Calculated properties

According to r²SCAN, interstitial Na in VN [P-6m2] (remark: not checked against measurements; a structure wasn't relaxed in its final electronic state) has a solution energy of Na relative to bulk Na of 11.39 eV. At the PBEsol with a finer k-mesh on r2SCAN+rVV10 geometries level, a short-circuited Pd(111)/wurtzite Zn0.67Mg0.33O(0001)/Pd(111) capacitor (monodomain ferroelectric 8 cation layers thick, fcc Pd strained to be commensurate with it, less abundant cation ordered into zigzag chains, sharp interfaces) (remark: the same calculation in HSE06 missed its lab check; sensitive to spin) shows an n-type Schottky barrier with polarisation pointing away from the interface of 0.35 eV, a Φn (P pointing toward the interface) of 0.56 eV, a hole barrier Φh at the interface with negative bound polarization charge of 1.28 eV and a p-type SBH (polarization into the interface) of 1.06 eV. At the HISS level, an arsenic substitutional on aluminum (As_Al) in wurtzite aluminum nitride [P6_3mc] (N↑ − N↓ equivalent to 1 μB at q = +1 and 0 μB at q = 0) (remark: one charge is never the lowest (negative U); such values missed their lab check) shows a structural relaxation energy of the q = +1 state from the atomic positions of the q = 0 state of 1.54 eV and a structural relaxation energy of the q = 0 state from the atomic positions of the q = +1 state of 1.59 eV. According to HSE06 on r2SCAN geometries, the recoil ejection of Cl from the surface of H/Si(110) (initially one H atop each surface Si) with 1.6 × 10¹⁴ cm⁻² of added HCl (chlorine at the very top of the slab, attached through 1 Cl–Si bond, recoiling perpendicularly outward, 0 K, 1.25 nm² cell) (remark: the same calculation in r2SCAN missed its lab check on differences between elements' cohesive energies) has an unrelaxed removal energy of neutral Cl (all atoms fixed) of 4.47 eV. At the r²SCAN level, an unsupported nanowire of diameter 0.63 nm with its axis along [100], made of ditantalum silicide (Ta2Si) [I4/mcm] (12 atoms per unit cell, composition Ta8Si4) (remark: magnetic here, unlike the bulk, perhaps spuriously) shows a max. site magnetic moment of 0.18 μB, a lowest site magnetic moment (largest moment taken as positive) of -0.06 μB and a signed sum of atomic magnetic moments in the 12-atom cell of 0.47 μB. According to PBEsol on HSE06 geometries, C on O's site next to interstitial Cu in monoclinic HfO2 [P21/c] (charge 0, spin 1/2, on the O site with 4 Hf at a mean 2.20 Å, about C1 symmetry, nucleus: Hf with 6 O at 2.04 to 2.31 Å and 1 C at 2.21 Å, 2.21 Å from the atom with the most spin) (remark: hardly checked against measurements for such a metal; the isotropic part lacks core polarization) has an isotropic hyperfine coupling constant of ¹⁷⁷Hf of -4.12 MHz and a ¹⁷⁷Hf dipolar HFC A_dip (A∥ = A_iso + 2A_dip) of 1.27 MHz. At the r2SCAN+rVV10//rev-vdW-DF2 level, the reaction Rh(hfac)(CO)2* → Rh(hfac)(CO)* + CO* on Rh(211) precovered with 5.6 CH3 per nm² (1.78 nm² cell, hfac: hexafluoroacetylacetonate) (remark: the same calculation in rev-vdW-DF2 missed its lab check on clean surfaces' barriers; the slab's lower magnetic state isn't used) shows a forward barrier Ea,fwd, referenced to the adsorbed reactant of 0.35 eV, a transition-state energy relative to the gas-phase reactant of -2.31 eV and a transition-state energy relative to that on the clean surface, both referenced to the gas phase of 2.33 eV. According to r2SCAN + T-matrix and Boltzmann transport, a hydrogen substitutional on antimony (H_Sb) in gallium antimonide-I (zero net charge, vacancy-interstitial-type complex with hydrogen off-center, concentration 1x10^20 cm^-3) (remark: this method missed its lab check; rough, as an atom is too loosely held to be harmonic) has an average defect scattering rate of 0.5 THz phonons from mass contrast alone of 0.052 ns⁻¹, an average defect scattering rate of 1 THz phonons from mass contrast alone of 0.86 ns⁻¹, an average defect scattering rate of 1.5 THz phonons from mass contrast alone of 7.2 ns⁻¹, an average defect scattering rate of 2 THz phonons from mass contrast alone of 32 ns⁻¹ and an average defect scattering rate of 3 THz phonons from mass contrast alone of 31 ns⁻¹. According to binary-encounter-Bethe (BEB) theory on G0W0 levels//ωB97X-D3(BJ), gaseous MnCp(CO)(PH3) (name: carbonyl(cyclopentadienyl)(phosphine)manganese) (remark: not checked against measurements; a ground state's spin is unsure) has a Maxwellian EII rate coefficient at kT_e = 2 eV of 1.5e-15 m³/s, a Maxwellian EII rate coefficient at kT_e = 3 eV of 8.3e-15 m³/s, a Maxwellian EII rate coefficient at kT_e = 5 eV of 4.1e-14 m³/s and a Maxwellian EII rate coefficient at kT_e = 10 eV of 1.9e-13 m³/s. According to r2SCAN with semicore states, an In atom (bonded to 6 O at 2.07 to 2.39 Å) (the higher in coupling of 2 such) in amorphous indium zinc oxide with an atomic In:Zn ratio of 5:1 (quenched structure 3, no defects) (remark: such values missed their lab check, which had only other elements; a learned potential made the glass; the sign means little, as η is near 1) has an indium-115 quadrupolar coupling C_Q of 101 MHz. According to TASK on r2SCAN geometries, rutile GeO2:Si (P42/mnm) with Si_Ge on 4.17% of Ge sites, 1.5×10²¹ cm⁻³ (without spin-orbit coupling, periodic arrangement of neutral dopant atoms, undoped bulk r2SCAN cell dimensions) (remark: not checked against measurements) has a doped-to-undoped conduction band velocity ratio at the filling level for one electron per dopant, corrected for supercell band folding of 0.98, a Bloch spectral weight of the unfolded CB where EF would lie if each dopant donated one electron of 99 %, a relative Si weight in conduction-band states at the one-electron-per-dopant filling level of 0.6 % and a fraction of the conduction band on the replaced host atom prior to doping, at the filling level for one electron per dopant of 2.4 %. According to r2SCAN ΔSCF on r2SCAN+rVV10 geometries, an F atom (in C4F5; bonded to C; F-C 1.30 Å) of reacted hexafluorobutadiene (split into F (on Ga) and C4F5 (on Ga and O)) on adsorbate-free β-Ga2O3(010) (surface coverage 0.73 nm⁻²) (remark: not checked against measurements; the surface is metastable, as it has a lower form; other products may be lower) has a F 1s CLS relative to the F atom bonded to C in gas-phase C4F6, d(F–C) 1.31 Å of -1.47 eV, an initial-state part of the F 1s shift (relative to F bonded to C in gaseous C4F6, F-C 1.31 Å) of 0.05 eV and a final-state (screening) part of the F 1s shift (relative to F bonded to C in gaseous C4F6, F-C 1.31 Å) of -1.52 eV. At the rev-vdW-DF2 on r2SCAN+rVV10 geometries level, the reaction Si-O + HCl → Si-Cl + H-O of one molecule with one Si-O bond in densified non-crystalline SiO2 (for one 1.65 Å Si–O bond selected for low product energy, attacked Si coordinated by 4 O, leaving O by 2 Si, Si–O–Si angle 123°) (remark: barely checked against measurements; the glass is a bond-switching model; probably about 0.2 eV too low, to judge by coupled cluster on molecules) shows a relative TS energy ΔETS (w.r.t. the gas-phase reactant and guest-free glass) of 1.18 eV and an ETS − E(lowest state of the molecule beside the bond) of 0.56 eV. At the B3LYP-D4/C-PCM level, the third intermediate in the aqueous cleavage of the Si-N bond of SiF3-NHSiH3 (a cluster model of silicon nitride) by acid hydrolysis with H3O⁺ (6 further explicit waters, etchant at 1 mol/L, associative path; at this point: adduct) shows a Si(central)–N(leaving) bond length of 1.942 Å, a new Si–O bond length of 1.642 Å and a ∠(new ligand–central atom–leaving group) of 88 deg. According to r2SCAN+rVV10, Si,Sn-codoped polar orthorhombic ZrO2 (Pca2₁) with 3.12% Si and 3.12% Sn on the cation sites (zero pressure, single Zr30SiSnO64 SQS realization, uniform (no nucleation or domain walls) switching via Pbcm with through-plane O displacement past the cations) has a volume per cation site (TS) of 33.08 Å^3 and a calculated Eg (at the transition state) of 4.18 eV. According to HSE, interstitial Ar in wurtzite CdSe [P63mc] (remark: a lower state may be missing; this method missed its lab check) has an only stable charge state q of 0.00 e. At the r2SCAN-D4/SMD//B3LYP-D4 with 12 explicit outer waters level, the aqueous-phase ligand exchange [Ge(H2O)4]²⁺ + C6H5O7³⁻ → [Ge(C6H5O7)]⁻ + 4 H2O (ligand, in any protonation state: citrate) (remark: the same calculation in ωB97M-V/SMD missed its lab check; the method's mean absolute error on like measurements is 2.9 log units) shows a lg K for complex formation at 25 °C of 17.5. According to rev-vdW-DF2, the band of the C-H stretch of CH2 bonded to C and N (mixed with the symmetric C-H stretch of CH3 bonded to N; antisymmetric C-H stretch of CH2 bonded to C and N; the lower in wavenumber of 2 such; one mode per cell) at the reacting site after the step Ge-H* + Hf(NEtMe)4 → Ge-Hf(NEtMe)3* + HNEtMe on hydrogen-terminated germanium (100)-(2×1) with one hydrogen atom at each end of every dimer (in-plane cell area of 1.3 nm²) (remark: not checked against measurements; the product may have lower forms) has an infrared band strength per cell for out-of-plane polarisation of 1.4 km/mol. At the optB88-vdW//rev-vdW-DF2 level, the surface reaction CH3CH(CH3)OH(ads) → CH3CH(CH2)OH(ads) + H(ads) on Cp-covered Ru(0001) (1.9 Cp nm⁻²) (in-plane cell area 1.59 nm²) (remark: the same calculation in rev-vdW-DF2 missed its lab check on clean surfaces' barriers) shows a forward barrier Ea,fwd, referenced to the adsorbed reactant of 0.83 eV. According to binary-encounter-Bethe (BEB) theory on G0W0 levels//ωB97X-D3(BJ), gaseous Nb(NtBu)Cl (name: (tert-butylimido)chloroniobium) (remark: not checked against measurements) has a Maxwellian EII rate coefficient at kT_e = 2 eV of 1.2e-15 m³/s, a Maxwellian EII rate coefficient at kT_e = 3 eV of 7.5e-15 m³/s, a Maxwellian EII rate coefficient at kT_e = 5 eV of 4e-14 m³/s and a Maxwellian EII rate coefficient at kT_e = 10 eV of 1.8e-13 m³/s. At the r2SCAN-D4/SMD//B3LYP-D4 level, the aqueous cleavage of the Si-Si bond of Si(OH)3-SiH2PH2 (a cluster model of phosphorus-doped silicon) by HF (3 additional explicit water molecules, 1 M etchant, associative mechanism) (remark: this method missed its lab check) shows a free energy of the product complex with respect to the isolated reactants at 25 °C of -104.7 kJ/mol. At the r²SCAN level, a CuInP2S6-type monolayer of CuAlP2Se6 (in a form that is antipolar, with alternate rows of cells reversed, on the polar form's lattice) (remark: not checked against measurements) shows an energy relative to the polar phase of -81.6 meV per 10-atom cell. At the r2SCAN ΔSCF on HSE06 geometries level, an O atom (bonded to 4 Zr at 2.19 to 2.36 Å; 4.5 Å from the defect's centre; 5.4 Å into the amorphous ZrO2 from the other interface) at an O vacancy (charge +2; 5.6 Å into the amorphous ZrO2 from the interface) in a stack of amorphous Al2O3 capped with amorphous ZrO2 (remark: atoms' shifts narrowly missed their lab check; one small model of the interface; includes a wider rearrangement of the stack) shows a core-level shift (CLS) of O 1s from its mean binding energy inside the pristine (defect-free) amorphous ZrO2 of 0.19 eV. According to r²SCAN, an O atom (bonded to 1 In and 2 Zn; 2.75 Å from the defect) at interstitial H (charge +1; as a hydroxyl; nearest metals Zn at 2.3 Å, Zn at 2.3 Å, Zn at 2.6 Å, In at 2.6 Å and In at 2.8 Å) in amorphous indium zinc oxide with an atomic In:Zn ratio of 1:1 (remark: such values missed their lab check; a learned potential made the glass) has a ¹⁷O C_Q of -2.78 MHz and an electric field gradient asymmetry parameter of 0.58. According to r²SCAN, Ti diffusion along the fcc Ir Σ3[1-10](111) STGB (remark: this method missed its lab check) has a Q = E_f + Em along [1-10] (E_f = 0 if no defect must form) of 3.74 eV, a Q = E_f + Em along [11-2] (E_f = 0 if no defect must form) of 3.74 eV, a minimum activation energy over directions, referenced to bulk diffusion of -0.70 eV and an activation energy in the easiest direction minus the bulk value, plus the segregation energy of -0.83 eV. According to HSE, an O vacancy with added H near the interface of amorphous HfO2 on amorphous SiO2 (model 2) (0.3 Å into the amorphous HfO2 from interface 1) (remark: one site in one model; not checked against measurements) has a binding energy (positive if bound) relative to interstitial H 3.9 Å into the amorphous SiO2, Fermi level at the CBM of amorphous HfO2 of 0.24 eV. At the r2SCAN+rVV10 level, ZnEt2 adsorbed on fluorinated α-Al2O3(1-102), with 8.2 terminal F and 8.2 bridging F per nm² (coverage 0.82 per nm², reacted: split into ZnC2H5 (on F) and C2H5 (on Al), 1 Zn-C bond opened) (remark: not checked against measurements; the surface is metastable, as it has a lower form; other products may be lower) shows a reactive adsorption energy relative to the gas-phase molecule (negative = exothermic) of -2.47 eV. At the r2SCAN+rVV10 level, AlN:Hf with compensating cation vacancies, layered hexagonal with the layers fixed flat, cation-site fractions 6.25% Hf and 2.08% vacant (pinned to the wurtzite polymorph's (0001) surface mesh, biaxial in-plane strain of -2%, cation disorder from a single Al44Hf3N48 SQS) shows an ECN of Al of 3.3, a d_mean(Al), bond length of 1.784 Å, an ECN of Hf of 4.2, a d_mean(Hf), bond length of 1.988 Å, an ECN of N of 3.2 and a d_mean(N), bond length of 1.791 Å. According to r2SCAN ΔSCF, a Ga atom (with a share of the trapped electrons; neighbours O at 1.88, 1.99, 2.09 and 2.12 Å; nearest metal Ga at 2.52 Å; 2.5 Å from the defect) at interstitial H (charge -1; as a hydroxyl; nearest metals Ga at 2.4 Å, Ga at 2.5 Å, Ga at 2.6 Å, Ga at 2.8 Å and Zn at 3.0 Å) in amorphous gallium zinc oxide with an atomic Ga:Zn ratio of 2:1 (remark: not checked against measurements; a learned potential made the glass; metals trap two of the electrons; includes a lasting rearrangement of the glass; without the cell's charged background, about 0.2 eV higher per unit of positive charge) has a Ga 2p XPS binding energy shift vs. the mean over Ga atoms in the defect-free film of -0.30 eV. At the HSE06 (relaxed in HSE06) level, H_i defect in amorphous In-W oxide, cation ratio In:W = 5:1 (mean over samples) (remark: a learned potential made the glass; not checked against measurements; the RPA puts such levels lower in energy; single trapped electrons weren't searched, and may be lower in hybrids) shows an E_CBM − ε(+1/-1) for the lowest-energy site at each q (hydride only at q = -1) of -0.64 eV and a trap depth below EC of the (+1/-1) level, with the energetically preferred site taken for each charge of -0.20 eV. According to r²SCAN, S on P's site next to Zn on Ga's site in zinc-blende GaP [F-43m] (in its lowest form at each charge) (remark: not checked against measurements) has a lowest principal value of the force dipole tensor at defect charge q = 0 (positive when it dilates the crystal) of -0.3 eV, an intermediate principal elastic dipole component, charge 0 (sign convention: positive = expansive) of 0.0 eV and a largest eigenvalue of the defect force-dipole tensor at charge 0 (positive when the defect expands the lattice) of 0.0 eV. According to RPBE on r2SCAN geometries, migration of the manganese interstitial in hafnium (Hf) [P6_3/mmc] (remark: not checked against measurements; activation energies built on it missed their lab check) has an energy barrier for migration parallel to [001] of 0.19 eV and a migration barrier in all three dimensions of 0.38 eV.